{"formula": "V5Al2", "sg": "C2/m", "xc": "r²SCAN", "ρλ product along the least favorable axis [×10⁻¹⁶ Ω m²]": 58.5}
{"formula": "HfFeGe2", "sg": "No. 129", "xc": "r²SCAN", "ρλ product along the least favorable axis [×10⁻¹⁶ Ω m²]": 100}
{"formula": "GaSi2Te6", "sg": "No. 15", "xc": "r2SCAN+rVV10", "ρλ product along the least favorable axis [×10⁻¹⁶ Ω m²]": 129}
{"formula": "AuTe2I", "sg": "No. 51", "xc": "r2SCAN+rVV10", "ρλ product along the least favorable axis [×10⁻¹⁶ Ω m²]": 520}
{"formula": "SrPtP", "sg": "No. 187", "xc": "r²SCAN", "ρλ product along the least favorable axis [×10⁻¹⁶ Ω m²]": 82.7}
{"formula": "TaNbMoRh", "sg": "No. 99", "xc": "r²SCAN", "ρλ product along the least favorable axis [×10⁻¹⁶ Ω m²]": 10.6}
{"formula": "Mg5AgAu3", "sg": "No. 193", "xc": "r²SCAN", "ρλ product along the least favorable axis [×10⁻¹⁶ Ω m²]": 14.6}
{"formula": "Mg3Rh3CuGa2", "sg": "No. 189", "xc": "r²SCAN", "ρλ product along the least favorable axis [×10⁻¹⁶ Ω m²]": 15.7}
{"formula": "LaAg3Au", "sg": "No. 11", "xc": "r²SCAN", "ρλ product along the least favorable axis [×10⁻¹⁶ Ω m²]": 22.2}
{"formula": "Ti12ZnGa3", "sg": "No. 123", "xc": "r²SCAN", "ρλ product along the least favorable axis [×10⁻¹⁶ Ω m²]": 18.0}
{"formula": "ScFe6In6", "sg": "No. 71", "xc": "r²SCAN", "ρλ product along the least favorable axis [×10⁻¹⁶ Ω m²]": 21.2, "transport spin polarisation [%]": 57}
{"formula": "CeRhIn", "sg": "P-62m", "xc": "r²SCAN", "ρλ product along the least favorable axis [×10⁻¹⁶ Ω m²]": 26.4, "transport spin polarisation [%]": -47}